Calculated properties

With transition-state theory on r²SCAN+rVV10 (no better than guessing on published processes), we obtain for the initial uptake of MoCl5 after the inhibitor aniline (100 Pa; a full layer wherever it stays) on bare Mo(110) versus α-cristobalite SiO2(101) with 4.9 Si-H per nm² (precursor partial pressure 10 Pa) (remark: this method missed its lab check on sticking probabilities; first steps on ideal surfaces, not a film's selectivity; the limits are for a further step that takes 1 s or no time; this approach missed its lab check on selectivity) a lower limit of log10 of the uptake rate on Mo(110) over that on H-terminated cristobalite (250 °C) of 9, a lower limit of log10 of the uptake rate on Mo(110) over that on H-terminated cristobalite (400 °C) of 6.3, a lower limit of log10 of the uptake rate on Mo(110) over that on H-terminated cristobalite (550 °C) of 5.1, a upper limit of log10 of the uptake rate on Mo(110) over that on H-terminated cristobalite (250 °C) of 13.2, a upper limit of log10 of the uptake rate on Mo(110) over that on H-terminated cristobalite (400 °C) of 11.3 and a upper limit of log10 of the uptake rate on Mo(110) over that on H-terminated cristobalite (550 °C) of 10.1.